Calculated properties

- Mo3S3Se2Te [P3m1]: GFN1-xTB (tight binding) (remark: doubtful: it relaxed to a cell whose proportions differ from the given one's by over 8%) K0 46 GPa
- La₂ZnSi [Amm2, No. 38]: DFT-PBEsol K0 56 GPa